Crystal, Space group, System, Method, Result
NaCdAs, Pca21, -, r²SCAN, net magnetization 0.00 Bohr magnetons per atom
LaCu6P2, P4/mmm, -, r²SCAN, calculated density 7.34 g/cm³; E_compound − E_competing phases 28 meV atom⁻¹; cohesive energy of the solid 4.23 eV/atom; total density of states (TDOS) at EF 0.37 per eV per atom
Ti2Au2Al, I4/mmm, "wavelength: 300, thickness: 10", PBEsol, lowest plasma energy ħω_p over all polarisations 2.54 eV; ratio of the second-largest to the largest principal plasma energy 1; reflectivity at 300 nm 51 %; plasmonic quality factor −ε1/ε2 at 300 nm 0.38; CIELAB lightness 85; CIELAB a* 0.00
Ba2Sn, P-62m, temperature: 600, "PET-OMat, anharmonic (SCPH), on a structure that the potential relaxed and DFT didn't", "lowest static phonon frequency in the supercell at 600 K (SCPH, machine-learned potential) 22 1/cm; SCPH static frequency of the lowest cell-doubling phonon at 600 K with an MLIP 22 1/cm; static frequency of the lowest Γ-point optical phonon at 600 K from SCPH with a machine-learned potential 41 1/cm; anharmonicity score σ^A with quantum zero-point fluctuations at 600 K from SCPH using an MLIP 0.39; SCPH atomic volume at 600 K using a machine learning interatomic potential 46.82 A^3/atom; F_vib(600 K, SCPH, MLIP) -295.5 meV atom⁻¹"